monoclinic Bi₂InSe₄I in C2/m was studied in HSEsol, where its theoretical band gap equals 1.71 eV.
rock-salt scandium bismuthide was studied in r2SCAN+rVV10, where its ΔH_f equals -0.86 eV/atom.